Computed values

Co3 La4 Mn1 O12 (P-1, triclinic) by r2SCAN+U -> bulk modulus B 162 GPa
As1 S5 Sc6 (C2/m, monoclinic) by r²SCAN -> bulk modulus B 103 GPa
C13H14Co (Pc, monoclinic) by r2SCAN+rVV10 -> bulk modulus B 13 GPa
C7H4N2F2 (P-1, triclinic) by r2SCAN+rVV10 -> bulk modulus B 14 GPa
Au4 Ga3 Mg1 Sr2 (P-4m2, tetragonal) by r²SCAN -> bulk modulus B 72 GPa
beta-ReCl4 (P2/c, monoclinic) by r2SCAN+rVV10 -> bulk modulus B 17 GPa
TaNbPdPt (P4mm) by r²SCAN -> bulk modulus B 223 GPa
In3 Sb1 (Pmmm, orthorhombic) by r2SCAN+rVV10 -> bulk modulus B 43 GPa
Ag1 O5 Se2 (C2/c, monoclinic) by r2SCAN+rVV10 -> bulk modulus B 27 GPa
Sc2Cr4Si5 (Ibam) by r²SCAN -> bulk modulus B 107 GPa
Ag1 In2 Sn1 Sr1 (I4mm, tetragonal) by r²SCAN -> bulk modulus B 50 GPa
CaTeO3 (P21) by r²SCAN -> bulk modulus B 30 GPa
C5H9NO2 (P2_12_12_1, orthorhombic) by r2SCAN+rVV10 -> bulk modulus B 20 GPa
La2 Mn2 N1 Si2 (C2/m, monoclinic) by r²SCAN -> bulk modulus B 86 GPa
Gd4Hf3O12 (P-1) by r²SCAN -> bulk modulus B 171 GPa
Cu1 K1 O1 (I4/mmm, tetragonal) by r²SCAN -> bulk modulus B 36 GPa